Calculated properties

crystal	symmetry	case	method	result
orthorhombic VCr	Imma, orthorhombic	(1 1 0) face, 5.8 Å thin film	PET-OMat-S (machine-learned potential)	surface formation energy 3.13 J/m2
Cd5S2Se3	Cm	-	GGA-PBEsol	calculated largest spacing between adjacent energy levels near the Fermi level 0.520 eV; calculated E_gap (HOMO-LUMO) 0.520 eV